First-principles data

Formula	System	Method	Cell volume per atom [Å3/atom]
hexagonal MnNiGe	-1% biaxial strain parallel to (0001)	DFT-PBE	12.5